Within PET-MAD-S 1.6 (machine-learned potential), SbSO (I4/mmm) (+1% uniaxial strain along [110]) is found to have a lowest zone-center optical phonon frequency (negative if imaginary) of -80.17 cm-1. V2AlC MAX phase (P63/mmc) (-0.5% biaxial strain in the (11-20) plane) was studied in HSE06, where its lowest zone-center optical phonon frequency (negative if imaginary) equals 116.9 cm-1. Within DD-r2SCANH, trigonal InSiTe3 (P-31m, trigonal) (-2.4% [1-100] uniaxial strain) is found to have a calculated band gap of 1.08 eV. Within PBEsol+D3(BJ), AlInO2Cl2 (Pmm2) is found to have a frequency of the highest optical mode at Γ in the computed cell of 719.9 cm-1. Within BEEF-vdW, tetragonal TiCu3 (P4/mmm, tetragonal) is found to have a θ_D from elastic constants of 306.6 K. Within HSE06, trigonal LaInCu2O4 (P-3m1, trigonal) is found to have a ρ of 5.751 g/cm3, an average nearest-neighbour interatomic distance of 1.949 Å, a unit-cell parameter a of 3.596 Å, a unit cell dimension c of 11.47 Å and an avg. NN distance at the In site (6 neighbors) of 2.273 Å. monoclinic Cu2Ga2GeO6 (C2/m, monoclinic) (at a pressure of 9 GPa) was studied in PBEsol+D3(BJ), where its calculated band gap equals 1.15 eV. Within PET-OMat-S (machine-learned potential), orthorhombic Ta3W2Mo (Cmmm, orthorhombic) is found to have a cell volume per atom of 17.0 Å³/atom. Within r2SCAN, Ge9C (R3m) (+1.6% uniaxial strain along [0001], other dimensions held) is found to have a density of states N(E) averaged over approximately E_F ± 0.2 eV of 0.065 states/eV per atom, a ΔE vs. the undeformed cell of 2.976 meV per atom and a longitudinal stress in uniaxial tension (+) or compression (−) of 2.841 GPa. Sc2C (P-3m1) was studied in PET-OMat-S (machine-learned potential), where its cell volume per atom equals 18.1 Å³/atom. rhombohedral InGa3Al4N8 (R3m, rhombohedral) was studied in PBEsol (remark: doubtful), where its average electronic part of the relative permittivity equals 5.543 and its long-wavelength refractive index n_∞ averaged over polarisation directions equals 2.354. orthorhombic TaW3Mo4 (Pmmm, orthorhombic) (keeping the TaNb3Mo4 lattice) was studied in AM05, where its density of states N(E) averaged over approximately E_F ± 0.2 eV equals 0.533 states/eV per atom. Within RPA@r2SCAN, hexagonal LiPbN (P63mc, hexagonal) is found to have a formation energy from the elements of -0.02 eV per atom. monoclinic Rb3Tl2InO6 (C2/m, monoclinic) (keeping the Cs3Tl2InO6 lattice) was studied in HSE06, where its calculated direct gap E_g,dir equals 2.095 eV. Within r2SCAN, monoclinic Al2Nb4MoW5 (Cm, monoclinic) is found to have a bulk modulus of 224 GPa. rhombohedral Sc2Cu3Ga (R-3m, rhombohedral) was studied in r2SCAN+D3(BJ)-ATM, where its cell volume per atom equals 15.1 Å³/atom. monoclinic In3Ga2P2Sb3 (C2, monoclinic) (biaxially strained by +1.6% in the (010) plane) was studied in LMBJ, where its calculated band gap equals 0.75 eV. Within PET-OMAD-S (machine-learned potential), Ni3Si (Pm-3m) (-1% uniaxial strain along [110]) is found to have a lowest zone-center optical phonon frequency (negative if imaginary) of 205.3 cm-1. Within HSE06, monoclinic potassium dioxodithiomolybdate (C2/c, monoclinic) is found to have a lowest zone-center optical phonon frequency (negative if imaginary) of 42.60 cm-1. Within SCAN, trigonal CaCr2As2 (P-3m1, trigonal) (remark: not the ground state; doubtful: it includes the strain energy of another functional's geometry) is found to have a formation energy from the elements of -0.71 eV per atom. Within PET-OMat-S (machine-learned potential), tetragonal Fe2CrCSn (P4/mmm, tetragonal) (remark: without LO-TO splitting) is found to have an ω_max(Γ) of 620 cm-1. orthorhombic FeIn (Cmmm, orthorhombic) was studied in HSE06, where its density of states N(E) averaged over approximately E_F ± 0.4 eV equals 0.342 states/eV per atom, its spin polarization around the Fermi energy equals -31.13 % and its maximum site-projected spin moment equals 2.929 Bohr magnetons. rhombohedral YNiAuZn (R3m, rhombohedral) was studied in HSE06 (remark: without LO-TO splitting), where its ω_max(Γ) equals 201 cm-1. Within LDA, Hg2Zn3S2Te3 (R3m) (remark: doubtful: it includes the strain energy of another functional's geometry) is found to have a formation energy from the elements of -0.36 eV per atom.